compound; system; functional; remark; energy to remove a neutral Cl atom to infinity without relaxation [eV]
Cl-substituted H:Si(100)-(2×1) (6.8 Cl/nm² replacing H, originally one H per dimer atom); recoil ejection of Cl from the surface, kick along the outward normal to the Cl atom, which has 1 Cl-Si bond to the surface and is outermost, 1.18 nm² cell at 0 K; RPBE on r²SCAN geometries; the same calculation in r2SCAN missed its lab check on differences between elements' cohesive energies; 3.78